{"compound": "tetragonal PbTiO3", "system": "substitutional N on the O site, 2c site, 2 titanium neighbours, average distance 1.97 Å, chemical potentials fixed at the pure-element values", "method": "HSE06", "remark": "not checked against measurements", "formation energy with Fermi level in mid gap [eV]": 4.07, "most stable charge with Fermi level in mid gap [e]": -1, "formation energy with Fermi level at valence band top (charge +3) [eV]": 2.84, "formation energy with Fermi level at valence band top (charge +2) [eV]": 3.23, "formation energy with Fermi level at valence band top (charge -1) [eV]": 5.64}